r²SCAN with the gap of HSE06, with independent particles run on Ti2VO5 (C2/c) finished: extinction coefficient κ of the film at a wavelength of 248 nm = 0.69, index of refraction of the film at 248 nm = 2.80
r²SCAN+U with the gap of HSE06, with independent particles run on NiMg3O4 (Pm-3m) finished: extinction coefficient κ of the film at a wavelength of 248 nm = 0.00, index of refraction of the film at 248 nm = 2.20
r²SCAN+U with the gap of HSE06, with independent particles run on TiFeBiSrO6 (R3) finished: extinction coefficient κ of the film at a wavelength of 248 nm = 0.85, index of refraction of the film at 248 nm = 2.99
r²SCAN with the gap of HSE06, with independent particles run on Bi2CoFeO6 (R3) finished: extinction coefficient κ of the film at a wavelength of 248 nm = 1.05, index of refraction of the film at 248 nm = 2.84
r²SCAN, with independent particles run on ScPdSi (Pnma) finished: extinction coefficient κ of the film at a wavelength of 248 nm = 2.14, index of refraction of the film at 248 nm = 2.15
r²SCAN, with independent particles run on MoAg6Cl12 (R-3) finished: extinction coefficient κ of the film at a wavelength of 248 nm = 0.45, index of refraction of the film at 248 nm = 2.08
r²SCAN, with independent particles run on CuNi4U (F-43m) finished: extinction coefficient κ of the film at a wavelength of 248 nm = 2.57, index of refraction of the film at 248 nm = 1.92
r²SCAN+U with the gap of HSE06, with independent particles run on γ-Fe2SiO4 (Fd-3m) finished: extinction coefficient κ of the film at a wavelength of 248 nm = 0.14, index of refraction of the film at 248 nm = 2.13